We ran r2SCAN on the (11-20) face of TiNbCAs (P-6m2, No. 187) (thickness t = 6.5 Å) and found that its E_vac − EF is 4.09 eV.
When a (001) surface slab of Ba4PbAt4 (roughly 11 angstroms thick, using the ordered phase's crystallographic axes) is calculated with r2SCAN, the ionisation energy is 3.20 eV.
We ran r2SCAN on the (10-10) face of Y2PtAs2 (P63mc, No. 186) (thickness t = 14.7 Å) and found that its surface energy per unit area is 1.38 J m-2.
We ran optPBE-vdW on a neutral H interstitial in Fe2Co5Ni5 (C2/m) (36-atom cell, from the pure elements) (remark: doubtful: it includes the strain energy of another functional's geometry) and found that its E_form is 0.31 eV.
We ran GAM on a neutral vacancy on the Sr sublattice (v_{Sr}) (site 2 of 2) in Sr3VN3 (Cmcm, No. 63) (pure-element reservoirs, 28-atom supercell) (remark: doubtful: it includes the strain energy of another functional's geometry) and found that its E_form is 2.02 eV.
We ran LDA on the (101) face of ordered Sn0.2Ge0.8 (I41/a, No. 88) (9.9 Å layer with hydrogen surface passivation) and found that its CBM depth below vacuum is 3.45 eV.
We ran r2SCAN+rVV10 on Ba5Pt2In (Fmmm) and found that its electronic density of states near the Fermi level (within about 0.4 eV) is 0.703 states/eV per atom.
We ran SevenNet-0 (machine-learned potential) on Hf3TiN (Pm-3m, No. 221) and found that its atomic volume is 18.1 Å^3/atom.
We ran AM05 on K2TeI4 (I4/mmm, No. 139) and found that its atomic volume is 46.8 Å^3/atom.
When Cs2TeO2F4 (C2/m) is calculated with PBEsol, the bulk elastic modulus is 20 GPa.
When Hf2MnFeIr2Al2 (P-4m2) is calculated with r2SCAN, the lattice parameter along the a axis is 4.404 Å and the length of lattice vector c is 6.327 Å.
When the (11-20) face of V3Mo2 (R-3m, No. 166) (thickness t = 8.5 Å) is calculated with PBEsol, the theoretical energy gap is 0.00 eV.
We ran HSE06 on LaPd6Te2 (I4mm, No. 107) and found that its electronic density of states near the Fermi level (within about 0.2 eV) is 0.353 states/eV per atom.
We ran HISS+SOC on the (100) face of ordered Rb0.2Na0.8I (C2/m, No. 12) (thickness t = 13.4 Å) and found that its CBM depth below vacuum is 2.31 eV.
When Cd3ZnS3Te (P1, No. 1) is calculated with r2SCAN, the lattice parameter along the a axis is 4.199 Å, the cell length b is 9.356 Å and the length of lattice vector c is 11.06 Å.
We ran r2SCAN on the (001) face of Nb4Pt (C2/m, No. 12) (thickness t = 8.2 Å) and found that its electronic density of states near the Fermi level (within about 0.2 eV) is 1.006 states/eV per atom.